First-principles data

Q: What does PBEsol give for CuCNTe [R3m]?
A: The elastic Debye temperature is 223.2 K.

Q: What does PBE give for Ca2BiNbO6 [Amm2]?
A: The elastic Debye temperature is 228.9 K.

Q: What does LDA give for PtPb2 [No. 164]?
A: The elastic Debye temperature is 122.2 K.

Task: estimate the PBEsol result for L12 Fe3Ni.
Answer: elastic Debye temperature 501.9 K